{"formula": "bare W(110) slab", "case": "C atom (in C4H10Ga; bonded to 3 H and C; C-C 1.53 Å) of reacted GaEt3 (split into C4H10Ga (on W) and C2H5 (on W)), coverage 0.88 per nm²", "xc": "r2SCAN ΔSCF on r2SCAN+rVV10 geometries", "remark": "its lab check passed, but had no case like this; other products may be lower; a charge-transfer final state, so the main line may lie higher", "C 1s BE (vs. E_F, one-point calibration to experiment) [eV]": 284.64}
{"formula": "bare wurtzite ZnO(10-10)", "case": "etch step PF3(g) → F (on 2 Zn) + PF2 (on 1 O and 1 Zn) (PF3 breaking its P-F bond), 1.34 nm² cell", "xc": "HSE06-D3(BJ)//r2SCAN+rVV10", "remark": "the saddle covers only a later part of the step", "computed thin-slab bandgap (transition state, surface states included) [eV]": 2.56}
{"formula": "La on Ta's site in amorphous TaN", "case": "mean over sites", "xc": "r2SCAN", "remark": "not checked against measurements; a learned potential made the glass; some hops differ from the host atom's; some hops don't start from their lowest state; sites were chosen for an easy hop of the host's atom", "E_bind to an adjacent Ta vacancy (> 0 for attraction) [eV]": 2.03}
{"formula": "gas-phase ion-pair formation e⁻ + Ta(NtBu)F → TaF⁻ + NtBu⁺ (rearranged) + e⁻", "xc": "ωB97M-V//ωB97X-D3(BJ)", "remark": "not checked against measurements; spin-contaminated", "reaction threshold energy from thermochemistry at 0 K [eV]": 11.20}
{"formula": "amorphous Al2O3 with a surface OH density of 7.2 nm⁻²", "case": "Cl atom (bonded to Si; accepting 2 H bonds from O) of intact adsorbed SiH2Cl2, coverage 0.90 per nm²", "xc": "PBEsol ΔSCF on r2SCAN+rVV10 geometries", "remark": "its lab check passed, but had no case like this; one small patch, and a learned potential made the glass; the surface is metastable, as it has a lower form; a bond of the surface opens", "Cl 2p3/2 BE (vs. E_vac of the adsorbate-free surface, one-point calibration to experiment) [eV]": 203.57}
{"formula": "a free-standing (010) film of 4 cation layers cut from polar orthorhombic (Pca21) ZrO2", "case": "polar axis c, with 2 H2O taken up on each face per 27 Å² cell", "xc": "HSE06 on r2SCAN+rVV10 geometries", "remark": "not checked against measurements; it may have no barrier to the lower form; sensitive to the arrangement of H; only metastable", "abs. face-to-face vacuum-level offset [eV]": 0.00, "ionization energy shift with respect to the bare film (referenced to the bulk band edge, average of both faces) [eV]": -0.39}
{"formula": "WC", "sg": "P-6m2", "case": "cleavage on the (10-10) plane, WC-type structure, cut between atomic planes 1.68 Å apart, with C outermost on one side and W on the other", "xc": "r2SCAN", "remark": "not checked against measurements", "Griffith work of fracture after relaxation in a 1×1 in-plane cell (both fracture surfaces together) [J/m2]": 7.42, "rigid decohesion energy (sum over both surfaces, no relaxation) [J/m2]": 8.62, "theoretical cohesive strength for rigid-block separation [GPa]": 67.5, "critical opening δ_c at peak cohesive stress [Å]": 0.52, "rigid decohesion energy per bond crossing the cleavage plane [eV]": 2.22}
{"formula": "gaseous SnH3(nPr)", "xc": "PBE0-D3(BJ)", "molecular dipole moment [D]": 0.97, "energy of the highest occupied molecular orbital [eV]": -7.81, "computed HOMO-LUMO energy gap [eV]": 7.56, "ZPE [kJ/mol]": 297.6, "standard molar entropy at 298 K [J/(mol K)]": 354, "harmonic ν̃ of the most intense IR band [1/cm]": 1924}
{"formula": "an O vacancy with added N near the interface of amorphous Al2O3 on bixbyite In2O3(001)", "case": "4.7 Å into the bixbyite In2O3 from interface 1", "xc": "TASK", "remark": "one site in one model; a metastable level in HSE06; the same calculation in HSE06 missed its lab check", "ε(+2/+1) − E_VBM of bixbyite In2O3 [eV]": 0.84, "ε(+1/0) − E_VBM of bixbyite In2O3 [eV]": 0.48}
{"formula": "conversion of adsorbed Mo(NH)Cl to adsorbed Mo(HCl)N on Mo/N-terminated β-Mo2N(001)", "xc": "rev-vdW-DF2", "remark": "this method puts whole depositions too far uphill", "reaction energy at infinite separation of the adsorbed species [eV]": 2.37}
{"formula": "aqueous cleavage of the B-O bond of B(OH)2-OPO(OH)2 (a cluster model of borophosphosilicate glass) by water", "case": "3 further explicit waters, in pure water, associative path", "xc": "r2SCAN-D4/SMD//B3LYP-D4", "remark": "this method missed its lab check; in ωB97M-V/SMD it lies below a neighboring minimum, so is no barrier from that side", "Gibbs free energy of the second transition state (H transfer) relative to the separated reactants at 25 °C [kJ/mol]": -15.5}
{"formula": "slab model of the orthorhombic Pca21 Hf0.5Zr0.5O2 (011) surface (free-standing, 8 cation layers)", "case": "polar axis c, Hf and Zr in alternate planes, with 3 × (O replaced by NH) on each face per 37 Å² cell", "xc": "LDA on r2SCAN+rVV10 geometries", "remark": "not checked against measurements", "E_rel of the parent crystal (reference: bulk monoclinic P21/c) [meV per cation]": 43.3}
{"formula": "aqueous half-reaction [Co(C3H4N2)(H2O)5]³⁺ + e⁻ ⇌ [Co(C3H4N2)(H2O)5]²⁺", "case": "ligand, in any protonation state: imidazole", "xc": "PBE0-D3(BJ)/SMD//B3LYP-D4 with 12 explicit outer waters", "remark": "the method's mean absolute error on like measurements is 0.19 V; a ligand is largely a radical, so the oxidation state is only formal; a species may have a lower form", "standard potential E° vs. SHE [V]": 2.20}
{"formula": "CH3C(CH2)N adsorbed on Ni/Si-terminated NiSi(010) (axes b < a < c)", "xc": "r2SCAN+rVV10//rev-vdW-DF2", "remark": "the same calculation in rev-vdW-DF2 missed its lab check", "E_f [CH4(g)/NH3(g)/H2(g) reference] [eV]": 2.07}
{"formula": "the gas-phase dissociative electron attachment e⁻ + MoMeCl3 → MoMeCl2 + Cl⁻", "xc": "ωB97M-V//ωB97X-D3(BJ)", "remark": "not checked against measurements", "reaction threshold energy from thermochemistry at 0 K [eV]": 0.10}
{"formula": "InGaZnO4", "sg": "P2/m", "case": "Hf on In's site next to a vacancy of O, with its cations ordered, on the In site with 6 O neighbours at a mean 2.19 Å and the O site with 1 Ga + 3 In neighbours at a mean 2.15 Å, net spin 0 μB at charge +3 and 1 μB at charge +2", "xc": "DD-r2SCAN", "remark": "one charge is never the lowest (negative U); the pair isn't bound at some charges; such values missed their lab check", "E_rel (q = +3, from the q = +2 geometry) [eV]": 1.17, "Huang–Rhys factor in charge state +3, starting from the geometry of charge state +2": 48, "1D effective phonon energy ħΩ, charge +3, +3/+2 CCD [meV]": 21, "1D effective phonon energy ħΩ, charge +2, +3/+2 CCD [meV]": 20, "0 K emission peak width (FWHM) for capture of a VBM hole by the +2 charge state [eV]": 0.46}
{"formula": "H-transfer step from adsorbed CH3N(CH)CH3 to the Cu(111) surface, CH3N(CH)CH3* → CH3N(CH)CH2* + H*", "xc": "harmonic transition-state theory on RPBE//rev-vdW-DF2", "log10(k_f/s⁻¹) at 200 °C": 0.3, "log10(k_f/s⁻¹) at 300 °C": 2.3, "log10(k_f/s⁻¹) at 400 °C": 3.8, "base-10 logarithm of the per-site reverse rate constant in s⁻¹ at 300 °C and unit coverages": 8.2}
{"formula": "the gas-phase reaction Zr(NMe2)3(SMe) → Zr(NMe2)3 + SMe", "xc": "PBE0-D3(BJ)", "remark": "not checked against measurements", "reaction enthalpy for bond cleavage at 298 K [kJ/mol]": 363.2, "entropy of reaction at 298 K and 1 bar [J/(mol K)]": 158}
{"formula": "interstitial O2 molecule in a-GaZnO with Ga:Zn = 1:5", "case": "mean over sites beside voids", "xc": "r2SCAN", "remark": "a learned potential made the glass; not checked against measurements, and a related check on crystals missed", "(0/2−) defect level below the bottom of the conduction band [eV]": 0.54, "(0/−) defect level below the bottom of the conduction band [eV]": 0.62, "(−/2−) defect level below the bottom of the conduction band [eV]": 0.44}
{"formula": "a-GaZnO (Ga:Zn = 2:1)", "case": "Ga atom (bonded to 4 O; to 5 O without the defect; 3.13 Å from the defect) at an O vacancy (charge +2; the missing O was bonded to 2 Ga and 1 Zn; nearest metals Zn at 2.6 Å, Ga at 2.9 Å, Ga at 3.0 Å, Ga at 3.1 Å and Ga at 3.2 Å)", "xc": "HSE06 on r2SCAN geometries", "remark": "such values missed their lab check; a learned potential made the glass", "nuclear quadrupole coupling constant C_Q of ⁷¹Ga [MHz]": -22.1}
{"formula": "interstitial H in amorphous In-Zn oxide (In:Zn = 1:5)", "case": "150-atom sample no. 1, Fermi level at the conduction band minimum, against ½H2", "xc": "r2SCAN", "remark": "a learned potential made the glass; not checked against measurements; the trap may ionise in a larger cell", "minimum E_form over sites (q = -1, hydroxyl next to 2 trapped electrons) [eV]": 0.42}
{"formula": "gallium phosphide", "case": "interstitial hydrogen atom (H_i), charge -1, C3v symmetry, local vibrational mode: the highest of 2, mainly a stretch of Ga-H", "xc": "PBEsol at r2SCAN's lattice", "remark": "rough, as the stretch pulls hard on its neighbours", "harmonic vibrational frequency (64-site supercell, single k-point) [1/cm]": 1188}
{"formula": "the gas-phase dissociative ionization e⁻ + YCl2I → YCl2 + I⁺ + 2 e⁻", "xc": "ωB97M-V//ωB97X-D3(BJ)", "remark": "not checked against measurements; includes a large, rough spin-orbit shift", "reaction threshold energy from thermochemistry at 0 K [eV]": 14.13}
{"formula": "L10 silver antimony telluride", "case": "r2SCAN structure", "xc": "r2SCAN + spin-orbit coupling + Boltzmann transport with a constant mean free path", "remark": "not checked against measurements; without dispersion, so weakly bound layers or chains may lie too far apart; the lattice has imaginary phonons at 295 K in one or more functionals", "transverse orbital magnetoresistance ratio averaged over three axes for field times mean free path of 100 T nm [%]": 5.6, "transverse orbital magnetoresistance ratio averaged over three axes for field times mean free path of 1000 T nm [%]": 190, "longitudinal orbital MR (three-axis average, field × mean free path = 100 T nm) [%]": 2.0, "longitudinal orbital MR (three-axis average, field × mean free path = 1000 T nm) [%]": 38}